With r2SCAN+U, we obtain for triclinic CoEu2O14S2Te2 [P-1] an E_form of -1.97 eV/atom.